HSE06 run on diamond cubic silicon, C_{i}–B_{Si} complex, spin state with total moment 0 μB for defect charge +1 and 1 μB for defect charge 0 (remark: one vibration describes it poorly; such values missed their lab check) finished: Huang–Rhys factor on the q = +1 potential energy surface, starting from the q = 0 structure = 3.4, energy of the effective phonon mode at charge +1, 1D configuration coordinate for the +1/0 transition = 46 meV, energy of the effective phonon mode at charge 0, 1D configuration coordinate for the +1/0 transition = 46 meV
rev-vdW-DF2 run on reaction Ru(Me-amd)2(CO)* → Ru(Me-amd)2* + CO* on Al/Ru-terminated RuAl(110), Me-amd: N,N'-dimethylacetamidinate (remark: this method puts whole depositions too far uphill) finished: energy of reaction with all species adsorbed separately = -0.77 eV
HSE06 ΔSCF on r²SCAN geometries run on anatase (titanium dioxide), point defect Bi_{Ti}, charge -1, atom: O with 2 Ti at 1.91 to 1.95 Å and 1 Bi at 2.30 Å, 2.3 Å from the defect (remark: such values missed their lab check) finished: O 1s core-level shift relative to the perfect crystal = -0.50 eV
r²SCAN run on amorphous oxide of In and Zn in the atomic ratio 2:1, O atom (bonded to 4 In; to 4 In and 1 Zn without the defect; 3.73 Å from the defect) at interstitial H (charge +1; as a hydroxyl; nearest metals In at 2.6 Å, In at 2.7 Å, In at 2.8 Å, In at 2.9 Å and In at 3.0 Å) (remark: such values missed their lab check; a learned potential made the glass) finished: C_Q (e²qQ/h) of ¹⁷O = 1.50 MHz, EFG asymmetry parameter η = 0.53
PBEsol run on OH-terminated α-cristobalite SiO2(101) with 4.9 single Si-OH groups per nm², band of the Si-O stretch of OH bonded to Hf and Si (one mode per cell) at the reacting site after the step Hf-O-H* + InMe3 → Hf-O-InMe2* + CH4 (earlier: HfCl4 binds at O-H and loses Cl as HCl, then H2O replaces the grafted group's Cl with OH, releasing HCl (three times)), supercell cross-section 1.6 nm² (remark: not checked against measurements; noisy force constants; the product may have lower forms; rough, from few k-points) finished: IIR per cell (in-plane, x + y) = 190 km/mol
r²SCAN on r²SCAN+rVV10 geometries run on clean monoclinic HfO2(001) slab, surface Hf atom (bonded to 4 O, and to Cl of the adsorbate; 0.8 Å below the adsorbate-free surface's top heavy atom) beside reacted Cl2 (split into Cl (on Hf) and Cl (on O)), θ = 0.95 nm⁻² (remark: the surface is metastable, as it has a lower form; other products may be lower) finished: Bader effective charge of hafnium in the ground state = 2.52 e, final-state partial charge on Hf from Bader analysis, including the charge of the core hole = 2.64 e
HSE06 on r²SCAN geometries run on a-InGaZnO (In:Ga:Zn = 5:1:6), In atom (bonded to 5 O; 2.83 Å from the defect) at an O vacancy holding one H (charge +1; as H on metal; the missing O was bonded to 3 In and 1 Zn; nearest metals Zn at 2.0 Å, In at 2.3 Å, In at 2.4 Å, In at 2.8 Å and In at 2.8 Å) (remark: such values missed their lab check, which had only other elements; a learned potential made the glass; the sign means little, as η is near 1) finished: ¹¹⁵In NMR quadrupolar coupling parameter C_Q = -202 MHz
r²SCAN+rVV10 run on OH- and H-passivated Ge(100)-2×1 (one of each per dimer, OH lining one side of the row and H the other), surface Ge atom (bonded to 2 O and 3 Ge; 1.6 Å below the adsorbate-free surface's top heavy atom) beside reacted InMe3 (split into C2H6In (on O) and CH3 (on Ge)), θ = 0.78 nm⁻² (remark: other products may be lower) finished: minimum Ge–O bond length = 1.89 Å, longest Ge–O bond = 2.12 Å, shortest Ge–Ge bond length = 2.44 Å, longest Ge-Ge bond distance = 2.66 Å
HSE06 on r²SCAN geometries run on a-InGaZnO (In:Ga:Zn = 1:4:1), O atom (bonded to 2 In and 2 Ga; 3.36 Å from the defect) at an O vacancy (charge +2; the missing O was bonded to 3 In and 1 Ga; nearest metals In at 2.4 Å, In at 2.5 Å, In at 2.5 Å, Ga at 2.5 Å and Ga at 3.2 Å) (remark: such values missed their lab check; a learned potential made the glass; includes a lasting rearrangement of the glass) finished: C_Q (e²qQ/h) of ¹⁷O = -2.65 MHz
PBEsol run on ZrO2 (polar orthorhombic, No. 29) doped with La on 3.12% of cation sites and Cl on 1.56% of anion sites, stress-free, one Zr31LaO63Cl SQS, most favourable unconstrained ferroelectric reversal path identified in a cell of 32 f.u. (remark: not checked against measurements; the saddle is unconfirmed) finished: ferroelectric switching energy barrier = 45.8 meV per formula unit
r²SCAN run on Mo3Si [Pm-3n], V migration by the interstitial mechanism finished: Q_Bader(V), lowest-energy state = 0.47 e, μ(V) in the lowest-energy state = 0 μ_B, defect relaxation volume in the ground state = 20.1 Å³, closest V-Mo contact in the lowest-energy structure = 2.23 Å, closest V-Si contact in the lowest-energy structure = 2.29 Å
HSE06 ΔSCF on r²SCAN geometries run on amorphous In-Ga-Zn oxide (In:Ga:Zn = 2:1:3), Zn atom (neighbours O at 1.84, 1.85 and 1.96 Å; nearest metal In at 3.03 Å; 2.2 Å from the defect) at an O vacancy (charge +2; the missing O was bonded to 1 Ga and 3 Zn; nearest metals Zn at 2.2 Å, Ga at 2.2 Å, Zn at 2.2 Å, Zn at 2.6 Å and Ga at 3.2 Å) (remark: not checked against measurements; a learned potential made the glass; includes a lasting rearrangement of the glass; without the cell's charged background, about 0.2 eV higher per unit of positive charge) finished: ΔBE(Zn 2p) relative to the Zn mean in the defect-free film = 0.57 eV
rev-vdW-DF2 run on reaction Cu(hfac)(cod)* → Cu(CF3C(O)CC(CF3)O)(cod)* + H* on Al-terminated θ-CuAl2(001) precovered with 3.8 C2H5 per nm², 1.83 nm² cell, cod: 1,5-cyclooctadiene, hfac: hexafluoroacetylacetonate (remark: this method missed its lab check on clean surfaces' barriers; the surface itself rearranges; the layer rearranges into a higher form than its reference, and a lower one may exist; it binds differently on the clean surface) finished: ΔETS relative to the clean surface (gas-phase reference for both) = 1.19 eV
r²SCAN+rVV10 run on OH-terminated a-Al2O3 with 0.9 HCl/nm² adsorbed (rearranged structure), 1.11 nm^2 surface supercell (remark: a rebuilt layer, which a real surface needn't reach; from a provisional projection; one patch of a glass that a learned potential made) finished: ⟨ICOHP⟩ of intact O–Al back bonds, before modification, surface O sites taking up 1 added H = -4.74 eV
HISS run on a P vacancy near the interface of pseudomorphic In0.5Ga0.5P on GaAs(001), 6.3 Å into the In0.5Ga0.5P from interface 1, at a site bonded to 2 Ga + 2 In (remark: one site in one model; the same calculation in HSE06 missed its lab check) finished: U_eff = E(q+1) + E(q−1) − 2E(q) at q = 0 = 0.12 eV, U_eff = E(q+1) + E(q−1) − 2E(q) at q = -1 = 0.34 eV
r²SCAN run on amorphous oxide of Ga and Zn in the atomic ratio 1:1, Zn atom (with a share of the trapped electrons; neighbours O at 2.03, 2.09 and 2.36 Å; nearest metal Zn at 2.40 Å; 2.82 Å from the defect) at an O vacancy holding one H (charge -1; as H on metal; the missing O was bonded to 2 Ga and 2 Zn; nearest metals Ga at 1.7 Å, Zn at 2.1 Å, Ga at 2.3 Å, Zn at 2.4 Å and Zn at 2.8 Å) (remark: not checked against measurements; a learned potential made the glass; it may ionize in a larger cell; metals trap two of the electrons; without the cell's charged background, about 0.2 eV higher per unit of positive charge; with the core hole its sign may differ) finished: Zn 1s binding energy shift without final-state effects, relative to the Zn average in the defect-free film = 0.69 eV, initial-state contribution to the Zn 1s binding energy shift, referenced to the same atom with no defect present = 0.41 eV
rev-vdW-DF2 run on the reaction Al(CH3)3* → Al(CH3)2* + CH3* on Mo(321) precovered with 7.2 CH3 per nm², 1.11 nm² cell (remark: this method missed its lab check on clean surfaces' barriers; it may split as it lands; the saddle has no imaginary mode on a rigid slab; the layer rearranges into a higher form than its reference, and a lower one may exist; the search may have missed a lower arrangement of the layer) finished: forward activation barrier from the adsorbed reactant = 0.79 eV
binary-encounter-Bethe (BEB) theory on G0W0 levels//ωB97X-D3(BJ) run on gaseous InEtCl, name: chloro(ethyl)indium (remark: not checked against measurements) finished: position of the maximum in the electron ionisation cross-section = 70 eV
a mean-field microkinetic model on RPBE//rev-vdW-DF2 (worse than guessing on published processes) run on Ir growth on Ir(211) by thermal ALD with alternating pulses of Ir(C2H4)2(acac) and SiH4, doses: 10 Pa for 2 s then 100 Pa for 10 s, with 5 s purges, acac: acetylacetonate (remark: this model missed its lab check; every site acts as a step edge in the model; the model has no sink for the precursor's carbon, so any that stays limits growth; no growth of Ir, with solid Ir3Si4 favoured; that may be false, as this functional puts deposition too far uphill) finished: net growth per cycle of iridium at a deposition temperature of 100 °C = 0.015 atoms/nm², net growth per cycle of iridium at a deposition temperature of 200 °C = 0.011 atoms/nm², net growth per cycle of iridium at a deposition temperature of 300 °C = 0.011 atoms/nm², net growth per cycle of iridium at a deposition temperature of 400 °C = 0.012 atoms/nm²
r²SCAN run on a-InGaZnO (In:Ga:Zn = 1:2:1), O atom (bonded to 1 In and 2 Ga; 2.45 Å from the defect) at an O vacancy (charge 0; the missing O was bonded to 1 In and 2 Ga; nearest metals Ga at 1.6 Å, In at 1.9 Å, Ga at 2.4 Å, Zn at 2.8 Å and In at 3.6 Å) (remark: not checked against measurements; a learned potential made the glass; with the core hole its sign may differ) finished: O 1s binding energy shift without final-state effects, relative to the O average in the defect-free film = 0.57 eV, initial-state contribution to the O 1s binding energy shift, referenced to the same atom with no defect present = 0.48 eV
HSE06 ΔSCF on r²SCAN+rVV10 geometries run on β-Ga2O3 (010) surface without adsorbates, Cl atom (bonded to Mo, and to Ga of the surface; one of 2 alike) of intact adsorbed MoO2Cl2, θ = 0.73 nm⁻² (remark: not checked against measurements; the surface is metastable, as it has a lower form; at best metastable, as a reacted form is lower) finished: EB(Cl 2p3/2) − EB(Cl 2p3/2, Cl bonded to Mo in MoO2Cl2 gas) = -1.91 eV
r²SCAN+rVV10//rev-vdW-DF2 run on reaction TaH(NH2)Cp2* → TaHCp2(NH)* + H* on N-terminated ε-TaN(10-11) (remark: the same calculation in rev-vdW-DF2 missed its lab check; an adsorbate's ring lies on the surface, and has nearly left its metal) finished: forward activation barrier from the adsorbed reactant = 0.62 eV
r²SCAN run on monoclinic ZrO2 [P21/c], Sb on Zr's site, net spin 1 μB at charge 0 and 0 μB at charge -1 (remark: one charge is never the lowest (negative U); this method missed its lab check) finished: ε(0/-) − Ev = 2.19 eV, Ec − ε(0/-) = 1.96 eV
LDA run on bilayer of PtSSe (Se-Pt-S from the bottom) on H-MoTe2 in AbA CbA stacking, site order bottom to top, uppercase = anion, coherently strained layers (remark: not checked against measurements) finished: ΔE_tot w.r.t. AbA BaC stacking = 31.83 meV per unit cell, d_int (distance between the layers' facing atomic planes) = 3.153 Å, electrostatic potential of the top vacuum region relative to the bottom one = -868.1 mV, interlayer shear mode frequency in the rigid-layer approximation = 14.2 cm-1, out-of-plane rigid-layer mode frequency = 21.2 cm-1